Simulation summary

compound, space group, case, method, remark, result
CN5Zr6, "P-3m1, trigonal", -, r2SCAN, -, average DOS within approximately ±0.4 eV of the Fermi level 0.297 states/eV per atom
AlIrRhTa, "R3m, rhombohedral", -, HSE06, -, average DOS within approximately ±0.4 eV of the Fermi level 0.643 states/eV per atom
HfTe, "P4/nmm, tetragonal", -, BEEF-vdW, -, average DOS within approximately ±0.4 eV of the Fermi level 0.720 states/eV per atom
Ga3In3La2Sc4, "I4/mmm, tetragonal", -, WC, -, average DOS within approximately ±0.4 eV of the Fermi level 0.720 states/eV per atom
IrAuSn4, P4/mmm, -, r²SCAN+SOC, -, average DOS within approximately ±0.4 eV of the Fermi level 0.381 states/eV per atom
FePd2RuTi8, "I4/mmm, tetragonal", -, HSE06, -, average DOS within approximately ±0.4 eV of the Fermi level 0.549 states/eV per atom
HfGeSe4, I41/a, +1.2% uniaxial strain along [100], r2SCAN, -, average DOS within approximately ±0.4 eV of the Fermi level 0.239 states/eV per atom; ΔE vs. the undeformed cell 1.074 meV per atom; uniaxial stress σ (positive in tension) 1.226 GPa
Ba6GaInO10, "I-42m, tetragonal", -, rev-vdW-DF2, -, average DOS within approximately ±0.4 eV of the Fermi level 1.067 states/eV per atom
Ga3IrLa, "Fmm2, orthorhombic", -, HSE06, -, average DOS within approximately ±0.4 eV of the Fermi level 0.464 states/eV per atom
Al2CTe, "P-4m2, tetragonal", -, PBEsol+D3(BJ), -, average DOS within approximately ±0.4 eV of the Fermi level 0.195 states/eV per atom
Au4Pt4Rh, "I4/mmm, tetragonal", -, PBEsol, -, average DOS within approximately ±0.4 eV of the Fermi level 1.143 states/eV per atom; Hill shear modulus 53.14 GPa; VRH-averaged elastic modulus E 148.1 GPa; elastic stiffness constant C11 320.1 GPa; elastic stiffness constant C12 159.3 GPa; elastic stiffness constant C13 211.5 GPa
Ge3Mo2Si5W2, "P4mm, tetragonal", -, optB88-vdW, -, average DOS within approximately ±0.4 eV of the Fermi level 0.194 states/eV per atom
Si11Sn, "P3m1, trigonal", -, PBEsol, -, average DOS within approximately ±0.4 eV of the Fermi level 0.113 states/eV per atom; Hill shear modulus 49.92 GPa; VRH-averaged elastic modulus E 125.6 GPa; elastic stiffness constant C11 156.0 GPa; elastic stiffness constant C12 62.10 GPa; elastic stiffness constant C13 36.96 GPa
magnetite (ferroferric oxide), -, -, PBEsol, -, average DOS within approximately ±0.4 eV of the Fermi level 0.861 states/eV per atom; spin polarisation of the electronic states near the Fermi level -94.01 %
SrMo2Si2C, P4/mmm, -, BEEF-vdW, -, average DOS within approximately ±0.4 eV of the Fermi level 0.486 states/eV per atom
Ag3CoLa2Si4, "C222, orthorhombic", -, AM05, not the ground state, average DOS within approximately ±0.4 eV of the Fermi level 0.519 states/eV per atom; spin polarisation of the electronic states near the Fermi level -27.74 %; maximum local spin moment 0.878 μB
Al2LaMg2Mn4Sc, "C222, orthorhombic", -, AM05, -, average DOS within approximately ±0.4 eV of the Fermi level 1.004 states/eV per atom; spin polarisation of the electronic states near the Fermi level 16.42 %; maximum local spin moment 0.987 μB
MnZn4, "Im-3m, cubic", -, PBEsol, not the ground state, average DOS within approximately ±0.4 eV of the Fermi level 0.712 states/eV per atom; max. Γ phonon freq. (computed cell) 314.4 1/cm; maximum local spin moment 2.766 μB
S5Te3TiW3, "P3m1, trigonal", -, HSE06+D3(BJ), -, average DOS within approximately ±0.4 eV of the Fermi level 0.175 states/eV per atom; Hill shear modulus 39.32 GPa; VRH-averaged elastic modulus E 98.41 GPa; elastic stiffness constant C11 164.8 GPa; elastic stiffness constant C12 70.69 GPa; elastic stiffness constant C13 17.50 GPa
GaInSb6Y4, "Cm, monoclinic", -, vdW-DF-cx, -, average DOS within approximately ±0.4 eV of the Fermi level 0.226 states/eV per atom
Au, Fm-3m, -, LDA, -, average DOS within approximately ±0.4 eV of the Fermi level 0.319 states/eV per atom
AlPb, "P4/mmm, tetragonal", -, PBEsol, doubtful, average DOS within approximately ±0.4 eV of the Fermi level 0.532 states/eV per atom
GaSiY2, "Pm, monoclinic", -, PBEsol, doubtful: it relaxed to a cell whose proportions differ from the given one's by over 8%, average DOS within approximately ±0.4 eV of the Fermi level 0.645 states/eV per atom; max. Γ phonon freq. (computed cell) 305.6 1/cm; energy relative to the composition-weighted average of YGa and YSi in their Cmcm forms -19.59 meV per atom
TiNbAl2, Pmn21, -, AM05, -, average DOS within approximately ±0.4 eV of the Fermi level 0.678 states/eV per atom